First-principles data

the gas-phase dissociative ionization e⁻ + IrCp(NH3) → IrCp + NH3⁺ + 2 e⁻ was studied in B2GP-PLYP-D3(BJ)//ωB97X-D3(BJ) (remark: not checked against measurements), where its thermochemical threshold E_th(0 K) equals 11.69 eV.
the reaction Ru(OH)4(g) + e⁻ → Ru(OH)3(g) + OH⁺(g) + 2e⁻ was studied in PBE0-D3(BJ)//ωB97X-D3(BJ) (remark: not checked against measurements), where its thermochemical threshold E_th(0 K) equals 15.73 eV.
Within CCSD(T)//ωB97X-D3(BJ), the appearance of H⁺ from gaseous SiHCl2I under electron impact (co-products: SiCl2I + 2 e⁻) (remark: not checked against measurements) is found to have a thermochemical threshold E_th(0 K) of 17.39 eV.
Within PBE0-D3(BJ)//ωB97X-D3(BJ), the gas-phase dissociative ionization e⁻ + iPrOH → CH3CH(CH2)OH + H⁺ + 2 e⁻ (parent molecule: isopropanol) is found to have a thermochemical threshold E_th(0 K) of 17.82 eV.